Simulation summary

- polar orthorhombic (Pca21) Hf0.5Zr0.5O2 with Ce on 6.25% of the cation sites, (001) film at -3% biaxial strain, one quasi-random Hf15Zr15Ce2O64 cell: r2SCAN+rVV10 volume/cation 32.67 Å^3, average polar anion displacement relative to the fluorite structure 0.300 Å, in-plane film stress, averaged over the two in-plane directions (tensile > 0) -15.1 GPa
- wurtzite-type BeO, stress-free, single domain: DFT-LDA (remark: not checked against measurements) C11 463 GPa, C12 135 GPa, C13 96 GPa, C33 506 GPa, C44 145 GPa
- am-InGaZnO4, O atom (bonded to 4 Zn; 2.17 Å from the defect) at interstitial H (charge -1; as a hydroxyl; nearest metals Zn at 2.3 Å, In at 2.4 Å, Zn at 2.4 Å, Zn at 2.5 Å and Zn at 2.8 Å): LAK on r2SCAN geometries (remark: such values missed their lab check; a learned potential made the glass; it may ionize in a larger cell; metals trap two of the electrons, and in HSE06 such forms are almost never as stable as charge +1; includes a lasting rearrangement of the glass) ¹⁷O quadrupole coupling constant (C_Q) 1.62 MHz
- gaseous Co(OMe)⁻, quartet, anion of: methoxocobalt: B2GP-PLYP-D3(BJ)//ωB97X-D3(BJ) (remark: the doublet is spin-contaminated, so the true gap may differ much) Eel(doublet) − Eel(quartet) 0.28 eV
- h-BN-like AlN with 6.25% Zr and 2.08% compensating vacancies on the cation sublattice, constrained to be planar, stress-free, one quasi-random Al44Zr3N48 cell: r2SCAN+rVV10 (remark: not checked against measurements) energy relative to the wurtzite phase 156.2 meV per formula unit
- lutetium and tantalum co-doped tetragonal-phase Hf0.5Zr0.5O2 (P42/nmc), at 6.25% and 6.25% of cation sites, respectively, stress-free, one quasi-random Hf14Zr14Lu2Ta2O64 cell: r²SCAN (remark: the same calculation in r2SCAN+rVV10 missed its lab check; linear only in small fields) orientationally averaged static dielectric constant, clamped cell 66.0, lowest eigenvalue of the clamped static dielectric tensor 19.6, intermediate principal clamped static permittivity ε^S 78.1, highest principal component of the static clamped-strain permittivity 100.5
- elementary step CHCHCCH2O* + O* → CHCHCCHO* + OH* on Ru(10-15): RPBE//rev-vdW-DF2 (remark: not checked against measurements) ΔrE for separately adsorbed species -0.08 eV
- reaction Rh(EtCp)(chd)* → Rh(chd)* + (EtCp)* on Rh(111), chd: 1,3-cyclohexadiene: RPBE//rev-vdW-DF2 (remark: this method puts whole depositions too far uphill) ΔrE for separately adsorbed species -1.63 eV
- amorphous In-Zn oxide (In:Zn = 5:1), O atom (bonded to 4 In; 3.12 Å from the defect) at an O vacancy (charge 0; the missing O was bonded to 4 In; nearest metals In at 2.0 Å, In at 2.1 Å, In at 2.3 Å, In at 2.4 Å and In at 3.5 Å): r²SCAN (remark: not checked against measurements; a learned potential made the glass; it may ionize in a larger cell; with the core hole its sign may differ) initial-state O 1s core-level binding energy shift relative to the O average in the defect-free film 0.24 eV, O 1s BE shift (initial state only, same atom, defective minus pristine) 0.05 eV
- Os (P6_3/mmc), slip by 1/3[-12-10] on the (10-11) plane: RPBE on r2SCAN geometries (remark: not checked against measurements) unstable SFE with out-of-plane relaxation only 2026 mJ/m²
- W(NtBu)2(NMe2)2 adsorbed on bare Mo(110), coverage 0.65 per nm², reacted: split into WC10H24N3 (on Mo) and C2H6N (on Mo), 1 W-N bond opened: rev-vdW-DF2 (remark: the same calculation in r2SCAN+rVV10 missed its lab check; other products may be lower) reactive adsorption energy from the gas (negative if exothermic) -4.83 eV
- H atom elimination from GeH3Cl upon gas-phase electron capture to leave the GeH2Cl⁻ anion: r2SCAN-D4//ωB97X-D3(BJ) (remark: not checked against measurements) thermodynamic energy threshold E_thr at 0 K 1.15 eV
- amorphous 1:3:6 indium-gallium-zinc oxide, O atom (bonded to 1 In, 1 Ga and 2 Zn; 3.15 Å from the defect) at interstitial H (charge +1; as a hydroxyl; nearest metals Zn at 2.4 Å, Zn at 2.5 Å, Zn at 2.6 Å, Zn at 2.8 Å and Zn at 2.9 Å): HSE06 on r2SCAN geometries (remark: such values missed their lab check; a learned potential made the glass; includes a lasting rearrangement of the glass) ¹⁷O quadrupole coupling constant (C_Q) 4.95 MHz
- hydrogenated amorphous silicon carbonitride (SiCN:H) with 39% H (modelled as Si36N22C28H54), reaction Si-C + NH3 → Si-NH2 + H-C of one molecule with one Si-C bond, mean over 3 typical bonds: r2SCAN on r2SCAN+rVV10 geometries (remark: barely checked against measurements; the glass is a bond-switching model; probably about 0.2 eV too low, to judge by coupled cluster on molecules) transition-state energy relative to the gas-phase molecule and pristine glass 3.18 eV, reaction barrier measured from the molecule's most stable state beside the bond 3.16 eV
- heavily hafnium-doped β-Ga2O3 (C2/m) with dopants occupying 8.33% of the gallium sites (3.2×10²¹ atoms/cm³), periodic array of neutral dopants, site beside 6 O, at the undoped r2SCAN lattice, no spin-orbit coupling: LAK on r2SCAN geometries (remark: the same calculation in HSE06 missed its lab check) calculated shift in band-gap energy when the undoped host is given as many electrons, balanced by a uniform positive background charge -0.023 eV, blue shift of the absorption edge of the undoped host at the same electron concentration in jellium 1.880 eV, optical effective mass of the undoped host with the same number of electrons added in a jellium background 0.585 m_0, bare plasma energy of the jellium-doped host at the same electron density 2.73 eV
- hydroxylated monoclinic ZrO2(-111), with 4.5 bridging OH per nm², reaction O-H* + hexyne → O-(hexyne·H)* (hexyne = 3-hexyne), 1.33 nm² cell: r2SCAN+rVV10 (remark: not checked against measurements) reaction energy to the adsorbed products relative to the separated reactants (annealed surface) -1.25 eV
- Si DB with N_2O backbonding near the Si4O5N2/Si(001) interface, 1.9 Å into the amorphous Si4O5N2 from interface 1: HSE (remark: one site in one model; this method missed its lab check) defect effective U parameter centered on charge state 0 0.47 eV
- gas-phase dissociative ionization e⁻ + Ta(NtBu)Cl3 → Ta(NtBu)Cl2 + Cl⁺ + 2 e⁻: r2SCAN-D4//ωB97X-D3(BJ) (remark: not checked against measurements) thermodynamic energy threshold E_thr at 0 K 17.99 eV
- Al(C2H5)3Cl* + TaCl4* -> Al(C2H5)2Cl* + Ta(C2H5)Cl4* on Al-terminated Al3Ta (110): r2SCAN+rVV10//rev-vdW-DF2 (remark: this method puts whole depositions too far uphill; the program warned about an electronic state) ΔrE for separately adsorbed species 0.05 eV
- amorphous 1:1:4 indium-gallium-zinc oxide, O atom (bonded to 2 In and 2 Zn; 3.70 Å from the defect) at interstitial H (charge -1; as a hydroxyl; nearest metals Zn at 2.4 Å, Zn at 2.5 Å, Ga at 2.5 Å, Ga at 2.8 Å and In at 3.2 Å): r²SCAN (remark: not checked against measurements; a learned potential made the glass; it may ionize in a larger cell; metals trap two of the electrons, and in HSE06 such forms are almost never as stable as charge +1; includes a lasting rearrangement of the glass; without the cell's charged background, about 0.2 eV higher per unit of positive charge; with the core hole its sign may differ) initial-state O 1s core-level binding energy shift relative to the O average in the defect-free film 0.05 eV, O 1s BE shift (initial state only, same atom, defective minus pristine) -0.04 eV
- the gas-phase reaction Sb(NMe2) → Sb + NMe2: a collision-limit estimate on CCSD(T)//PBE0-D3(BJ) (remark: not checked against measurements; a ground state's spin is unsure) common logarithm of an upper bound on the high-pressure-limit rate constant in s⁻¹ at 200 °C -3.7, common logarithm of an upper bound on the high-pressure-limit rate constant in s⁻¹ at 300 °C -0.3, common logarithm of an upper bound on the high-pressure-limit rate constant in s⁻¹ at 400 °C 2.1
- amorphous 4:2:3 indium-gallium-zinc oxide, O atom (bonded to 2 In and 2 Ga; 2.77 Å from the defect) at an O vacancy holding one H (charge +1; as H on metal; the missing O was bonded to 3 In and 1 Zn; nearest metals In at 2.1 Å, In at 2.3 Å, Zn at 2.3 Å, In at 2.4 Å and Zn at 3.2 Å): HSE06 on r2SCAN geometries (remark: such values missed their lab check; a learned potential made the glass) ¹⁷O quadrupole coupling constant (C_Q) 2.08 MHz
- P42/nmc Hf0.25Zr0.75O2 containing 3.12% uncompensated V_O per O site, stress-free, one quasi-random Zr24Hf8O62 cell: r²SCAN (remark: the same calculation in r2SCAN+rVV10 missed its lab check) orientationally averaged static dielectric constant, clamped cell 61.9, lowest eigenvalue of the clamped static dielectric tensor 18.2, intermediate principal clamped static permittivity ε^S 82.4, highest principal component of the static clamped-strain permittivity 85.0
- H-terminated Si(100)-(2×1) (one H per dimer atom), band of the antisymmetric C-H stretch of CH3 bonded to Si (6 modes per cell) at the reacting site after the step Si-H* + SiMe3Cl → Si-SiMe3* + HCl, 1.2 nm² cell: r2SCAN+rVV10 (remark: not checked against measurements; this method's intensities are noisy on Si and Ge, and weak ones by twofold or more; the product may have lower forms) IR intensity per cell from the dynamic dipole normal to the surface 13 km/mol
- the gas-phase reaction Al2I6 → 2 AlI3: PBE0-D3(BJ) (remark: not checked against measurements) ΔH_diss(298 K) 116.2 kJ mol⁻¹, ΔrS at 298 K, 1 bar 180 J/(mol K)
- gas-phase reaction Nb(NH2)5 → Nb(NH2)4 + NH2: ωB97M-V//PBE0-D3(BJ) (remark: not checked against measurements) reaction enthalpy for bond cleavage at 298 K 265.7 kJ mol⁻¹, Gibbs free energy of reaction at 298 K and 1 bar 217 kJ mol⁻¹, Gibbs free energy of reaction at 500 K and 1 bar 184 kJ mol⁻¹, Gibbs free energy of reaction at 700 K and 1 bar 152 kJ mol⁻¹
- reaction Co(Me-amd)* + H* → Co* + HMe-amd* on Si-terminated CoSi2(111), HMe-amd: N,N'-dimethylacetamidine, Me-amd: N,N'-dimethylacetamidinate: harmonic transition-state theory on RPBE//rev-vdW-DF2 (remark: only an estimate, as no saddle converged) log10 k_fwd (s⁻¹ per site, unit coverages) at 200 °C 1.4, log10 k_fwd (s⁻¹ per site, unit coverages) at 300 °C 3.4, log10 k_fwd (s⁻¹ per site, unit coverages) at 400 °C 4.8, log10 of the reverse reaction rate per site in s⁻¹ at unit coverages and 300 °C 9.1
- dissociation of adsorbed SiH3N(CH3)2 into adsorbed SiH2N(CH3)2 and H on Si/Ti-terminated C54 TiSi2(131) (a < b < c setting): rev-vdW-DF2 silicon-hydrogen distance in the activated complex (bond being broken) 1.87 Å, absolute value of the transition-state imaginary frequency, frozen slab 193 cm^-1, net QTAIM charge on the adsorbate in the transition state -0.63 e, ΔZPE‡ (forward) -0.05 eV
- Si–N scission by H3PO4(aq) at Si(OH)2-NH in cyclo-Si(OH)2NH(SiH2NH)3 (Si3N4 cluster model), 3 further explicit waters, etchant at 1 mol/L, associative path: ωB97M-V/SMD//B3LYP-D4 (remark: this method missed its lab check; ωB97M-V's Si-N barriers are far below those from measured etch rates) activation free energy at 25 °C (largest rise from the reactants or any earlier minimum) 38.4 kJ mol⁻¹, lg(k/s⁻¹) per bond from Eyring theory at 25 °C and c(etchant) = 1 mol/L 6.1, log10 of the bimolecular Eyring rate constant per bond (L mol⁻¹ s⁻¹, 25 °C, dilute limit) 6.1
- step TiCl2* + H* → TiCl* + HCl* on Al3Ti(110) with Al termination: r2SCAN+rVV10//rev-vdW-DF2 (remark: this method puts whole depositions too far uphill) ΔrE for separately adsorbed species 1.99 eV
- the asymmetric 52.2° grain boundary (3 -4 0)/(2 -11 10) (Σ75) in L12 Al3Sc: GGA-PBEsol (remark: not checked against measurements) grain boundary formation energy 1.14 J m-2
- HF adsorbed on chlorinated rutile TiO2(110) with 2.6 terminal and 2.6 bridging Cl per nm², coverage 0.87 per nm², intact: HSE06-D3//r2SCAN+rVV10 (remark: not checked against measurements; depends on the slab's thickness) adsorbate binding energy Eb (more negative = stronger binding) -0.84 eV